1. CaYAu2Sn2 in P-3m1: HSE calculated energy band gap 0.00 eV